Simulation summary

LDA predicts that Br substituting for S in In4Se3S [P3m1] (1 in 4) (remark: doubtful: the moment doesn't fit the electron count, so bands are partly filled on this k-mesh) has a cell spin magnetic moment of 0.549 μB and a maximum site-projected spin moment of 0.074 μB. PBEsol gives the In<sub>Nb</sub><sup>0</sup> defect in indium orthoniobate [P2/c, #13] (24 atoms per supercell) a cell spin magnetic moment of 2 μB and a maximum site-projected spin moment of 0.296 μB. BLYP+D3 gives the Si<sub>Bi</sub> defect (site 3 of 4) in Bi<sub>4</sub>BrI<sub>3</sub> [Cm, #8] (1 of 12 replaced) a cell spin magnetic moment of 0.998 μB and a maximum site-projected spin moment of 0.327 μB. PBE gives the Sb<sub>W</sub> defect (next to 6 Se) in a sheet of SSe<sub>7</sub>W<sub>4</sub> (x_Sb = 8.33%) (remark: doubtful) a cell spin magnetic moment of 0.000 μB and a maximum site-projected spin moment of 0.000 μB. LDA predicts that the Cu<sub>Ni</sub> defect in manganese nickel fluoride (MnNiF<sub>4</sub>) [Cmmm, #65] (1 of 4 replaced) has a cell spin magnetic moment of 13 μB and a maximum site-projected spin moment of 4.362 μB. LDA predicts that the v<sub>B</sub><sup>0</sup> defect (site 1 of 2) in boron nitride [P-6m2, #187] (48 atoms per supercell) has a cell spin magnetic moment of 3 μB and a maximum site-projected spin moment of 0.726 μB. HSEsol gives a neutral W vacancy in MoWSSe3 [P3m1] (24-atom cell) (remark: doubtful) a cell spin magnetic moment of 0.007 μB. PBEsol predicts that Bi2V2O7Cl [P1] (close pair) has a cell spin magnetic moment of 2 μB, a maximum site-projected spin moment of 1.023 μB and a pair interaction energy E<sub>int</sub> (negative values indicate attraction) of -0.276 eV. PBEsol predicts that the Hg<sub>In</sub> defect in indium titanium fluoride (InTiF<sub>4</sub>) [P-43m, #215] (1 of 4 replaced) has a cell spin magnetic moment of 3 μB and a maximum site-projected spin moment of 0.658 μB. PBE+D3 predicts that the v<sub>Ge</sub><sup>0</sup> defect in GeO<sub>6</sub>Si<sub>2</sub> [C2, #5] (36 atoms per supercell) has a cell spin magnetic moment of 3.999 μB and a maximum site-projected spin moment of 0.738 μB. r²SCAN gives the Co<sub>Sb</sub><sup>0</sup> defect in cobalt triantimonide skutterudite (32 atoms per supercell) a cell spin magnetic moment of 2 μB and a maximum site-projected spin moment of 2.043 μB. r2SCAN+D3(BJ) predicts that the B<sub>Ge</sub> defect (site 1 of 2) in Ge<sub>2</sub>N<sub>8</sub>Si<sub>2</sub>SnZr [Pm, #6] (1 of 6 replaced) has a cell spin magnetic moment of 1 μB and a maximum site-projected spin moment of 0.356 μB. r2SCAN+rVV10 predicts that the Te<sub>Br</sub> defect (site 2 of 2) in Br<sub>3</sub>Cs<sub>2</sub>I<sub>3</sub>Sn [Fmm2, #42] (1 of 12 replaced) has a cell spin magnetic moment of 1 μB and a maximum site-projected spin moment of 0.414 μB. PBEsol gives the F<sub>O</sub> defect (next to 1 Nb and 2 V) in vanadium niobium oxide (VNbO<sub>4</sub>) [Imm2, #44] (x_F = 25%) a cell spin magnetic moment of 2.986 μB and a maximum site-projected spin moment of 2.254 μB. LDA predicts that a neutral Ga vacancy in InGaTe2 [P-6m2] (32-atom cell) (remark: doubtful) has a cell spin magnetic moment of 0.000 μB and a maximum site-projected spin moment of 0.000 μB. BLYP predicts that a neutral Zn vacancy (site 1 of 2) in MgZn2O3 [P63mc] (48-atom cell) has a cell spin magnetic moment of 1.96 μB and a maximum site-projected spin moment of 0.458 μB. r²SCAN predicts that the v<sub>In</sub><sup>0</sup> defect (site 1 of 4) in indium gallium nitride (In<sub>2</sub>GaN<sub>3</sub>) [P3m1, #156] (36 atoms per supercell) has a cell spin magnetic moment of 3 μB and a maximum site-projected spin moment of 0.521 μB. rev-vdW-DF2 predicts that the Ti<sub>Sb</sub> defect (site 2 of 2) in Bi<sub>2</sub>GeSb<sub>2</sub>Te<sub>7</sub> [P3m1, #156] (1 of 6 replaced) has a cell spin magnetic moment of 0.984 μB and a maximum site-projected spin moment of 0.793 μB. LDA predicts that the Ge<sub>Ga</sub> defect (site 3 of 4) in Ga<sub>4</sub>SSe<sub>2</sub>Te [P3m1, #156] (1 of 16 replaced) (remark: doubtful) has a cell spin magnetic moment of 0.136 μB and a maximum site-projected spin moment of 0.023 μB. PBE predicts that the Se<sub>Cl</sub> defect in cesium hexachloroplatinate(IV) [Fm-3m, #225] (1 of 24 replaced) has a cell spin magnetic moment of 1 μB and a maximum site-projected spin moment of 0.441 μB. r²SCAN gives Sb substituting for S in Cd4S3Se [P-43m] (1 in 12) a cell spin magnetic moment of 1 μB and a maximum site-projected spin moment of 0.232 μB. PBEsol gives C substituting for N (next to 2 Al and 2 Ga) in GaAl2N3 [Cmc21] (1 in 18) a cell spin magnetic moment of 0.999 μB and a maximum site-projected spin moment of 0.264 μB. PBE gives a neutral Sn vacancy (site 2 of 2) in CdZnSn2O6 [R3] (40-atom cell) a cell spin magnetic moment of 4 μB and a maximum site-projected spin moment of 0.466 μB. SCAN predicts that the v<sub>Zr</sub><sup>0</sup> defect (site 2 of 2) in GeO<sub>8</sub>SiZr<sub>2</sub> [C2, #5] (24 atoms per supercell) has a cell spin magnetic moment of 4 μB and a maximum site-projected spin moment of 0.651 μB.